GGA-PBEsol gives YPd2Si2 (I4/mmm) a volume per atom of 17 A^3/atom.